Simulation summary

1. the reaction Ru(Me-amd)2(CO)2* → Ru(CH3NC(CH3)NCH2)(Me-amd)(CO)2* + H* on Ru(0001) precovered with 12.6 Si per nm², 1.59 nm² cell, Me-amd: N,N'-dimethylacetamidinate: harmonic transition-state theory on rev-vdW-DF2 (remark: this method missed its lab check on clean surfaces' barriers; the surface itself rearranges; the layer rearranges into a higher form than its reference, and a lower one may exist; an adsorbed state may be short-lived; the layer has a lower arrangement that the search missed; the search may have missed a lower arrangement of the layer) common logarithm of the rate constant of the back reaction in s⁻¹ per site, at 300 °C and unit coverages -9.7
2. elementary step acac* + N₂H₄* -> Hacac* + NH₂NH* on the Rh(100) surface, Hacac: acetylacetone (enol), acac: acetylacetonate: harmonic transition-state theory on RPBE//rev-vdW-DF2 common logarithm of the rate constant of the back reaction in s⁻¹ per site, at 300 °C and unit coverages 6.6
3. surface reaction Si₃H₈(a) → SiH₃SiH₂(a) + SiH₃(a) on Si-terminated CoSi₂(111) with Co preadsorbed at 5.4 atoms nm⁻², slab cell with a surface area of 1.12 nm²: harmonic transition-state theory on RPBE//rev-vdW-DF2 (remark: the program warned about an electronic state; the path may rise further; only an estimate, as no saddle converged) common logarithm of the rate constant of the back reaction in s⁻¹ per site, at 300 °C and unit coverages -8.9, log10 of the reaction probability per gas-surface collision at 300 °C 0.0
4. reaction Ir(cod)(Cp)* + O* → Ir(cyclo[CCHCHCHCH])(cod)* + OH* on Ir(100), cod: 1,5-cyclooctadiene: harmonic transition-state theory on RPBE//rev-vdW-DF2 (remark: an adsorbate's ring lies on the surface, and has nearly left its metal) common logarithm of the rate constant of the back reaction in s⁻¹ per site, at 300 °C and unit coverages -15.2
5. Si₃H₈* + Br* -> SiH₃SiH₂SiH₂* + HBr* on Mo/Si-terminated tetragonal MoSi₂ (110): harmonic transition-state theory on RPBE//rev-vdW-DF2 (remark: a bond is so stretched that an adsorbate may be little more than its pieces) common logarithm of the rate constant of the back reaction in s⁻¹ per site, at 300 °C and unit coverages 11.8
6. the reaction MoF4* → MoF3* + F* on Si-terminated Mo3Si(110) precovered with 17.7 Si per nm², 1.35 nm² cell: harmonic transition-state theory on RPBE//rev-vdW-DF2 (remark: an adsorbed state may be short-lived; the surface itself rearranges; the search may have missed a lower arrangement of the layer; no saddle, as the path falls straight to the products) common logarithm of the rate constant of the back reaction in s⁻¹ per site, at 300 °C and unit coverages 0.0
7. the reaction Si3H8* → SiH3SiH2SiH2* + H* on Co/Si-terminated CoSi(100) precovered with 0.6 iPr-dad per nm², 1.56 nm² cell, iPr-dad: 1,4-diisopropyl-1,4-diazabutadiene: harmonic transition-state theory on RPBE//rev-vdW-DF2 (remark: an adsorbed state may be short-lived) common logarithm of the rate constant of the back reaction in s⁻¹ per site, at 300 °C and unit coverages 10.6
8. HI* dissociation into H* and I* on F-covered Mo(110) (10.7 F atoms nm⁻²), slab cell with a surface area of 1.12 nm²: harmonic transition-state theory on optB88-vdW//rev-vdW-DF2 (remark: the same calculation in rev-vdW-DF2 missed its lab check on clean surfaces' barriers; the layer rearranges into a higher form than its reference, and a lower one may exist; the layer has a lower arrangement that the search missed; the saddle is mainly another motion than the bond's breaking) common logarithm of the rate constant of the back reaction in s⁻¹ per site, at 300 °C and unit coverages -4.4
9. the reaction cyclo[CH(SiI2)CHCHCHCH]* → (Cp)* + SiI2* on Ni/Si-terminated NiSi(010) (axes b < a < c): harmonic transition-state theory on RPBE//rev-vdW-DF2 (remark: the barrier may be far too high, as the path may not begin at the reactant's lowest pose) common logarithm of the rate constant of the back reaction in s⁻¹ per site, at 300 °C and unit coverages 1.6
10. reaction Si2H6* → 2 SiH3* on Ru/Si-terminated CsCl-type RuSi(110) precovered with 2.1 tmm per nm², 0.97 nm² cell, tmm: trimethylenemethane: harmonic transition-state theory on rev-vdW-DF2 (remark: this method missed its lab check on clean surfaces' barriers) common logarithm of the rate constant of the back reaction in s⁻¹ per site, at 300 °C and unit coverages 1.6, log10 of the probability of reaction per impinging gas molecule at 300 °C, provided the layer does not block it 0.0